DFT results

Compound	Space group	Case	Method	Remark	Result
splitting of SiCl2CH3* into CH3* and SiCl2* on the tetragonal MoSi2(112) surface with silicon as the outermost layer	-	-	harmonic transition-state theory on RPBE//rev-vdW-DF2	only an estimate, as no saddle converged	log10 of the forward rate constant in s⁻¹ (200 °C) -1.6; log10 of the forward rate constant in s⁻¹ (300 °C) 0.8; log10 of the forward rate constant in s⁻¹ (400 °C) 2.5; log10 of the backward rate constant in s⁻¹ (300 °C, per site at unit coverages) 1.3
one added water molecule (whole or as two hydroxyls) in amorphous In-Ga oxide (In:Ga = 2:1)	-	at a site beside a void where it rests at charge 0 as two hydroxyls, with O bonded to In at 2.16 Å, In at 2.20 Å, In at 2.46 Å, and O bonded to Ga at 2.07 Å, Ga at 2.09 Å, In at 2.38 Å, Fermi level at the conduction band minimum, against water vapour	HSE	a learned potential made the glass; not checked against measurements, and a related check on crystals missed; without dispersion; one site in one model	formation energy (charge 0) -1.30 eV
tetragonal (P42/nmc) ZrO2	-	clamped to the polar phase's (001) plane at -2% biaxial strain, in its own lowest orientation	r²SCAN	not checked against measurements	shortest edge of the pseudocubic cell 4.970 Å; middle edge of the pseudocubic cell 5.133 Å; longest edge of the pseudocubic cell 5.180 Å
GaN	-	(V_N + As_N) complex, charge 0, spin 1/2, about Cs symmetry, nucleus: Ga with 2 N at 1.96 to 1.97 Å, 1 As at 2.31 Å and 1 Ga at 2.61 Å, 3.15 Å from the atom with the most spin	r2SCAN on HSE06 geometries	the isotropic part lacks core polarization; in a test radical the isotropic part was over 25% off the all-electron value	isotropic ⁶⁹Ga hyperfine coupling a 1065 MHz; axial ⁶⁹Ga hyperfine coupling b (A∥ = a + 2b) 34.4 MHz
Σ29 (423)[11-2] symmetric tilt grain boundary in diamond-cubic Ge	-	-	r²SCAN	a lower structure may exist; may depend on the cell's size	radius of the largest interstitial hole, to the nearest nucleus 2.94 Å
bare cubic TaN(100), distorted	-	C atom (bonded to H and 2 C, and to Ta of the surface; C-C 1.40 to 1.43 Å, C-surface Ta 2.74 Å) of intact adsorbed aniline, coverage 0.65 per nm²	PBEsol ΔSCF on r2SCAN+rVV10 geometries	its lab check passed, but had no case like this; the thin slab distorts; the surface is metastable, as it has a lower form; the slab is probably too thin, so it may be 0.4 eV off	core-level C 1s binding energy (from the Fermi level, calibrated to one measured line) 284.64 eV
Cu2O(100) slab with 5.6 bridge-bonded OH per nm² (native Cu oxide model)	-	reaction C4H10O3P* + H2 → BuPO3H2 + H* at a full inhibitor layer of butylphosphonic acid (bound by BuPO3H2 + OH* → PC4H10O3* + H2O; 5.6 per nm²), surface cell area 1.43 nm², p = 10 Pa	transition-state theory on HSE06-D3(BJ)//r2SCAN+rVV10	r2SCAN+rVV10 missed its lab check on layers' densities and losses; a higher saddle may lie on the way; a lower path may exist	log10 of the reverse rate constant in s⁻¹ (250 °C) 2.5; log10 of the reaction probability per collision (250 °C) -17.8
RuAl	Pm-3m	germanium diffusion via vacancies, at an Al lattice site with a paired Al vacancy, rich limits bounded by the pure elements or by spontaneously forming vacancies, no competing compounds included	PBEsol on r2SCAN geometries	the same calculation in r2SCAN missed its lab check; a structure wasn't relaxed in its final electronic state; an upper bound; the vacancy wasn't relaxed in its final electronic state; diffusion in real samples may be far faster	activation energy of diffusion with equilibrium vacancies (Ru-rich) 5.65 eV; activation energy of diffusion with equilibrium vacancies (Al-rich) 6.90 eV
non-crystalline Al2O3 layer over a non-crystalline SiO2 underlayer	-	O vacancy (charge +2; 1.7 Å into the amorphous SiO2 from the interface; nearest its centre are O at 2.6 Å, O at 2.6 Å and Si at 2.8 Å) in a stack	PBEsol on HSE06 geometries	atoms' shifts narrowly missed their lab check; one small model of the interface; atoms move off their sites; not converged with the cell's size	initial-state Si 2p binding-energy shift caused by the defect (one atom 3.6 Å from the defect's centre) 0.57 eV; initial-state O 1s binding-energy shift caused by the defect (one atom 3.7 Å from the defect's centre, the lower in value of 2 sorts there) 0.82 eV; initial-state O 1s binding-energy shift caused by the defect (one atom 3.7 Å from the defect's centre, the higher in value of 2 sorts there) 1.00 eV; initial-state Al 2p binding-energy shift caused by the defect (one atom 3.9 Å from the defect's centre) 0.86 eV
α-cristobalite SiO2(101) with 4.9 single silanols per nm²	-	etch step (*O)3ZrF + H2O(g) → (*O)2ZrF(OH)···*OH (H2O adding across the Zr-O back bond; Zr in place of the reacting Si atom), 1.63 nm² cell	HSE06-D3(BJ)//r2SCAN+rVV10	r2SCAN+rVV10 missed its lab check on barriers	activation barrier (from the adsorbed state) 0.84 eV; transition-state energy (relative to the separated reactants) -0.13 eV; reverse barrier 0.13 eV
water-induced rupture of the Si–Si bond in the model SiGe cluster SiH2(OH)-Si(GeH3)3 in aqueous medium	-	3 additional explicit water molecules, pure water, direct pathway without an adduct	ωB97M-V/C-PCM//B3LYP-D4	this method missed its lab check	Gibbs energy barrier at 25 °C (largest rise from the reactants or any minimum reached first) 93.6 kJ/mol; log10 of the Eyring rate per bond in s⁻¹ (25 °C, in pure water) -3.6
the reaction NH2* → NH* + H* on Ir(111)	-	-	optB88-vdW//rev-vdW-DF2	not checked against measurements	reaction energy (each species adsorbed separately) -0.19 eV